Calculated properties

Task: estimate the r2SCAN result for an In atom (neighbours O at 2.16, 2.17, 2.22 and 2.23 Å; nearest metal Ga at 3.14 Å; 4.79 Å from the defect) with the most spin in its sphere at an O vacancy holding one H (charge 0; as H on metal; the missing O was bonded to 1 In and 2 Ga; nearest metals Ga at 1.9 Å, In at 2.2 Å, Ga at 2.3 Å, Ga at 3.1 Å and Ga at 3.5 Å) in amorphous In-Ga oxide (In:Ga = 1:5) (remark: not checked against measurements; a learned potential made the glass; this method's Ga and In couplings were 30 to 70% too small in two measured radicals; the isotropic part lacks core polarization; this form is never the stable one in HSE06).
Answer: isotropic part of the ¹¹⁵In hyperfine tensor 3716 MHz, principal value of A(¹¹⁵In) with the smallest magnitude 3640 MHz, middle eigenvalue of the In-115 hyperfine matrix (ordered by magnitude) 3641 MHz and principal value of A(¹¹⁵In) with the largest magnitude 3868 MHz

Q: What does LAK on r2SCAN geometries give for an In atom (neighbours O at 2.09, 2.11, 2.16, 2.18, 2.22 and 2.29 Å; nearest metal Ga at 2.88 Å; 4.66 Å from the defect) at an O vacancy with one H 2.5 Å away (charge 0; as H on metal; the missing O was bonded to 1 In and 3 Ga; the metals nearest to the vacant site are Ga at 1.8 Å, Ga at 2.0 Å, Ga at 2.3 Å, In at 2.6 Å and Ga at 3.2 Å) in non-crystalline In-Ga oxide of metal composition In:Ga = 1:2 (remark: not checked against measurements; a learned potential made the glass; the isotropic part lacks core polarization; this form is never the stable one in HSE06)?
A: The isotropic part of the ¹¹⁵In hyperfine tensor is 51.5 MHz, the principal value of A(¹¹⁵In) with the smallest magnitude is 50.3 MHz, the middle eigenvalue of the In-115 hyperfine matrix (ordered by magnitude) is 50.5 MHz and the principal value of A(¹¹⁵In) with the largest magnitude is 53.8 MHz.

Task: estimate the r2SCAN result for an In atom (neighbours O at 2.06, 2.06, 2.14, 2.25 and 2.26 Å; nearest metal Ga at 2.89 Å; 2.01 Å from the defect) at an O vacancy with one H 3.4 Å away (charge 0; as H on metal; the missing O was bonded to 2 In and 2 Ga; the metals nearest to the vacant site are Ga at 1.9 Å, In at 2.0 Å, Zn at 2.2 Å, Ga at 2.9 Å and Zn at 3.7 Å) in non-crystalline In–Ga–Zn oxide with [In]:[Ga]:[Zn] = 3:2:1 (remark: not checked against measurements; a learned potential made the glass; this method's Ga and In couplings were 30 to 70% too small in two measured radicals; the isotropic part lacks core polarization; this form is never the stable one in HSE06).
Answer: isotropic part of the ¹¹⁵In hyperfine tensor 356 MHz, principal value of A(¹¹⁵In) with the smallest magnitude 332 MHz, middle eigenvalue of the In-115 hyperfine matrix (ordered by magnitude) 336 MHz and principal value of A(¹¹⁵In) with the largest magnitude 399 MHz

Task: estimate the r2SCAN result for an In atom (neighbours O at 2.07, 2.15, 2.21 and 2.34 Å; nearest metal In at 3.02 Å; 2.2 Å from the defect) with the most spin in its sphere at an O vacancy holding one H (charge 0; as H on metal; the missing O was bonded to 1 In and 3 Zn; nearest metals Zn at 2.0 Å, Zn at 2.0 Å, In at 2.2 Å, Zn at 2.8 Å and In at 3.0 Å) in non-crystalline In–Ga–Zn oxide with [In]:[Ga]:[Zn] = 3:1:1 (remark: not checked against measurements; a learned potential made the glass; it may ionize in a larger cell; this method's Ga and In couplings were 30 to 70% too small in two measured radicals; the isotropic part lacks core polarization; this form is never the stable one in HSE06).
Answer: isotropic part of the ¹¹⁵In hyperfine tensor 2263 MHz, principal value of A(¹¹⁵In) with the smallest magnitude 2209 MHz, middle eigenvalue of the In-115 hyperfine matrix (ordered by magnitude) 2214 MHz and principal value of A(¹¹⁵In) with the largest magnitude 2365 MHz

Task: estimate the HSE06 on r2SCAN geometries result for an In atom (neighbours O at 2.07, 2.12, 2.19, 2.26 and 2.37 Å; H at 2.06 Å; nearest metal Ga at 3.16 Å; 2.06 Å from the defect) at an O vacancy with one H 2.8 Å away (charge 0; as H on metal; the missing O was bonded to 2 In and 1 Ga; the metals nearest to the vacant site are Ga at 1.8 Å, Ga at 2.3 Å, In at 2.4 Å, Zn at 2.5 Å and In at 2.9 Å) in non-crystalline In–Ga–Zn oxide with [In]:[Ga]:[Zn] = 4:2:3 (remark: not checked against measurements; a learned potential made the glass; it may ionize in a larger cell; this method's Ga and In couplings were 30 to 70% too small in two measured radicals; the isotropic part lacks core polarization; this form is never the stable one in HSE06).
Answer: isotropic part of the ¹¹⁵In hyperfine tensor 130 MHz, principal value of A(¹¹⁵In) with the smallest magnitude 119 MHz, middle eigenvalue of the In-115 hyperfine matrix (ordered by magnitude) 120 MHz and principal value of A(¹¹⁵In) with the largest magnitude 152 MHz

Task: estimate the LAK on r2SCAN geometries result for an In atom (neighbours O at 2.09, 2.11, 2.11, 2.14 and 2.21 Å; nearest metal Ga at 3.12 Å; 4.6 Å from the defect) at an O vacancy holding one H (charge 0; as H on metal; the missing O was bonded to 2 In and 1 Ga; nearest metals Ga at 1.9 Å, In at 2.3 Å, Zn at 2.7 Å, In at 2.7 Å and In at 3.6 Å) in a-InGaZnO4 model prepared by cooling at 270 K/ps (remark: not checked against measurements; a learned potential made the glass; it may ionize in a larger cell; the isotropic part lacks core polarization; this form is never the stable one in HSE06).
Answer: isotropic part of the ¹¹⁵In hyperfine tensor 99.0 MHz, principal value of A(¹¹⁵In) with the smallest magnitude 97.0 MHz, middle eigenvalue of the In-115 hyperfine matrix (ordered by magnitude) 97.0 MHz and principal value of A(¹¹⁵In) with the largest magnitude 103 MHz

Q: What does HSE06 on r2SCAN geometries give for an In atom (neighbours O at 2.06, 2.06, 2.19 and 2.20 Å; nearest metal Zn at 2.73 Å; 1.78 Å from the defect) with the most spin in its sphere at an O vacancy with one H 2.6 Å away (charge 0; as H on metal; the missing O was bonded to 3 In and 1 Zn; the metals nearest to the vacant site are In at 1.8 Å, Zn at 1.9 Å, In at 2.2 Å, In at 2.7 Å and In at 3.4 Å) in amorphous In-Zn oxide (In:Zn = 2:1) (remark: not checked against measurements; a learned potential made the glass; the structure isn't a minimum in HSE06; it may ionize in a larger cell; this method's Ga and In couplings were 30 to 70% too small in two measured radicals; the isotropic part lacks core polarization; this form is never the stable one in HSE06)?
A: The isotropic part of the ¹¹⁵In hyperfine tensor is 2009 MHz, the principal value of A(¹¹⁵In) with the smallest magnitude is 1906 MHz, the middle eigenvalue of the In-115 hyperfine matrix (ordered by magnitude) is 1910 MHz and the principal value of A(¹¹⁵In) with the largest magnitude is 2210 MHz.

Task: estimate the LAK on r2SCAN geometries result for an In atom (neighbours O at 2.04, 2.11, 2.12, 2.14 and 2.28 Å; nearest metal Zn at 3.04 Å; 2.24 Å from the defect) at an O vacancy with one H 2.7 Å away (charge 0; as H on metal; the missing O was bonded to 2 In and 1 Zn; the metals nearest to the vacant site are In at 1.7 Å, Zn at 2.1 Å, In at 2.2 Å, In at 3.1 Å and Zn at 3.7 Å) in non-crystalline In-Zn oxide of metal composition In:Zn = 1:1 (remark: not checked against measurements; a learned potential made the glass; the isotropic part lacks core polarization; this form is never the stable one in HSE06).
Answer: isotropic part of the ¹¹⁵In hyperfine tensor -27.8 MHz, principal value of A(¹¹⁵In) with the smallest magnitude -14.6 MHz, middle eigenvalue of the In-115 hyperfine matrix (ordered by magnitude) -33.7 MHz and principal value of A(¹¹⁵In) with the largest magnitude -35.0 MHz

Task: estimate the HSE06 on r2SCAN geometries result for an In atom (neighbours O at 2.15, 2.21, 2.21, 2.25, 2.28 and 2.32 Å; nearest metal Zn at 3.23 Å; 6.36 Å from the defect) at an O vacancy holding one H (charge 0; as H on metal; the missing O was bonded to 4 In; nearest metals In at 1.8 Å, In at 2.4 Å, In at 2.7 Å, In at 2.7 Å and Zn at 3.4 Å) in non-crystalline In-Zn oxide of metal composition In:Zn = 5:1 (remark: not checked against measurements; a learned potential made the glass; it may ionize in a larger cell; this method's Ga and In couplings were 30 to 70% too small in two measured radicals; the isotropic part lacks core polarization; this form is never the stable one in HSE06).
Answer: isotropic part of the ¹¹⁵In hyperfine tensor 54.6 MHz, principal value of A(¹¹⁵In) with the smallest magnitude 53.2 MHz, middle eigenvalue of the In-115 hyperfine matrix (ordered by magnitude) 53.2 MHz and principal value of A(¹¹⁵In) with the largest magnitude 57.4 MHz

Q: What does HSE06 on r2SCAN geometries give for an In atom (neighbours O at 1.99, 2.20, 2.21 and 2.59 Å; H at 2.07 Å; nearest metal Ga at 3.02 Å; 1.75 Å from the defect) with the most spin in its sphere at an O vacancy holding one H (charge 0; as H on metal; the missing O was bonded to 2 In and 2 Ga; nearest metals In at 1.8 Å, Ga at 2.1 Å, In at 2.5 Å, Ga at 2.9 Å and In at 3.0 Å) in non-crystalline In-Ga oxide of metal composition In:Ga = 2:1 (remark: not checked against measurements; a learned potential made the glass; it may ionize in a larger cell; this method's Ga and In couplings were 30 to 70% too small in two measured radicals; the isotropic part lacks core polarization; this form is never the stable one in HSE06)?
A: The isotropic part of the ¹¹⁵In hyperfine tensor is 3315 MHz, the principal value of A(¹¹⁵In) with the smallest magnitude is 3233 MHz, the middle eigenvalue of the In-115 hyperfine matrix (ordered by magnitude) is 3236 MHz and the principal value of A(¹¹⁵In) with the largest magnitude is 3475 MHz.